[ωB97M-V/SMD//B3LYP-D4] aqueous cleavage of the Hf-N bond of Hf(NH2)3-NHHf(NH2)3 (a cluster model of a nitrogen-rich nitride of Hf) by water, hydrolysis in pure water, 3 additional explicit water molecules (remark: this method missed its lab check; the metal has fewer neighbors than in many solids, so may react far more easily than its film; the metal may hold too few waters; ωB97M-V's barriers on metals are below measured ones; forms with a further bridge, which can be much lower, were left out): gas-phase electronic part of the Gibbs energy barrier at 25 °C = 152.4 kJ/mol, continuum solvation part of the Gibbs energy barrier at 25 °C = -97.9 kJ/mol, zero-point part of the Gibbs energy barrier at 25 °C = 0.2 kJ/mol, thermal enthalpy part of the Gibbs energy barrier at 25 °C = -2.6 kJ/mol, entropic (-TΔS) part of the Gibbs energy barrier at 25 °C = 2.9 kJ/mol
[ωB97M-V/SMD//B3LYP-D4] aqueous cleavage of the In-O bond of In(OH)2(H2O)-OSn(OH)3 (a cluster model of an oxide of In, Ga, Zn or Sn, such as IGZO or ITO) by F⁻, 3 extra explicit H2O, [etchant] = 1 M, incoming ligand coordinates to the metal first (remark: this method missed its lab check; the metal has fewer neighbors than in many solids, so may react far more easily than its film; the metal may hold too few waters; ωB97M-V's barriers on metals are below measured ones; forms with a further bridge, which can be much lower, were left out): gas-phase electronic part of the Gibbs energy barrier at 25 °C = 76.9 kJ/mol, continuum solvation part of the Gibbs energy barrier at 25 °C = -32.2 kJ/mol, zero-point part of the Gibbs energy barrier at 25 °C = -9.0 kJ/mol, thermal enthalpy part of the Gibbs energy barrier at 25 °C = 0.4 kJ/mol, entropic (-TΔS) part of the Gibbs energy barrier at 25 °C = -1.5 kJ/mol
[ωB97M-V/SMD//B3LYP-D4] acid hydrolysis of the Si–N bond of Si(NH2)2-NH in the Si(NH2)2NH(SiH2NH) ring (silicon nitride cluster model) with H3O⁺ in aqueous solution, extra explicit waters: 3, etchant: 1 M, mechanism: associative (remark: this method missed its lab check; probably overstates the barrier, as another protonated group would leave first; ωB97M-V's Si-N barriers are far below those from measured etch rates): gas-phase electronic part of the Gibbs energy barrier at 25 °C = 35.3 kJ/mol, continuum solvation part of the Gibbs energy barrier at 25 °C = -4.2 kJ/mol, zero-point part of the Gibbs energy barrier at 25 °C = -10.7 kJ/mol, thermal enthalpy part of the Gibbs energy barrier at 25 °C = -3.1 kJ/mol, entropic (-TΔS) part of the Gibbs energy barrier at 25 °C = 5.8 kJ/mol
[ωB97M-V/SMD//B3LYP-D4] Si-C cleavage by HF(aq) in Si(OH)3-CH2SiH3 (cluster model for SiC or SiCO), 3 additional explicit water molecules, 1 M etchant, dissociative pathway (remark: this method missed its lab check): gas-phase electronic part of the Gibbs energy barrier at 25 °C = 90.6 kJ/mol, continuum solvation part of the Gibbs energy barrier at 25 °C = 11.1 kJ/mol, zero-point part of the Gibbs energy barrier at 25 °C = 2.2 kJ/mol, thermal enthalpy part of the Gibbs energy barrier at 25 °C = -1.7 kJ/mol, entropic (-TΔS) part of the Gibbs energy barrier at 25 °C = 54.2 kJ/mol
[ωB97M-V/SMD//B3LYP-D4] HF2⁻-mediated Si–O bond scission in the SiO2 model cluster Si(OH)2F-OSiH3 in water, extra explicit waters: 3, etchant: 1 M, mechanism: associative (remark: this method missed its lab check): gas-phase electronic part of the Gibbs energy barrier at 25 °C = -85.5 kJ/mol, continuum solvation part of the Gibbs energy barrier at 25 °C = 46.5 kJ/mol, zero-point part of the Gibbs energy barrier at 25 °C = 17.2 kJ/mol, thermal enthalpy part of the Gibbs energy barrier at 25 °C = -3.6 kJ/mol, entropic (-TΔS) part of the Gibbs energy barrier at 25 °C = 62.4 kJ/mol
[ωB97M-V/SMD//B3LYP-D4] Si–O bond cleavage in Si(OSiH3)F2-OSiH3 (a cluster model of SiO2) by HF in aqueous solution, extra explicit waters: 6, etchant: 1 M, mechanism: associative (remark: this method missed its lab check): gas-phase electronic part of the Gibbs energy barrier at 25 °C = 29.2 kJ/mol, continuum solvation part of the Gibbs energy barrier at 25 °C = -70.7 kJ/mol, zero-point part of the Gibbs energy barrier at 25 °C = 13.6 kJ/mol, thermal enthalpy part of the Gibbs energy barrier at 25 °C = -7.1 kJ/mol, entropic (-TΔS) part of the Gibbs energy barrier at 25 °C = 76.0 kJ/mol
[ωB97M-V/SMD//B3LYP-D4] attack of HF(aq) that breaks the Si–N bond of Si(NH2)3-NH2 (a cluster representing silicon nitride), extra explicit waters: 3, etchant: 1 M, mechanism: associative (remark: this method missed its lab check; ωB97M-V's Si-N barriers are far below those from measured etch rates): gas-phase electronic part of the Gibbs energy barrier at 25 °C = 19.5 kJ/mol, continuum solvation part of the Gibbs energy barrier at 25 °C = 13.9 kJ/mol, zero-point part of the Gibbs energy barrier at 25 °C = -12.3 kJ/mol, thermal enthalpy part of the Gibbs energy barrier at 25 °C = 3.6 kJ/mol, entropic (-TΔS) part of the Gibbs energy barrier at 25 °C = -8.2 kJ/mol
[ωB97M-V/SMD//B3LYP-D4] attack by HF(aq) on the SiON model cluster Si(OSiH3)2(NH2)-NHSiH3 with rupture of the Si–N bond, extra explicit waters: 3, etchant: 1 M, mechanism: associative (remark: this method missed its lab check; probably overstates the barrier, as another protonated group would leave first; ωB97M-V's Si-N barriers are far below those from measured etch rates): gas-phase electronic part of the Gibbs energy barrier at 25 °C = 39.4 kJ/mol, continuum solvation part of the Gibbs energy barrier at 25 °C = 28.7 kJ/mol, zero-point part of the Gibbs energy barrier at 25 °C = -16.0 kJ/mol, thermal enthalpy part of the Gibbs energy barrier at 25 °C = -4.1 kJ/mol, entropic (-TΔS) part of the Gibbs energy barrier at 25 °C = 8.6 kJ/mol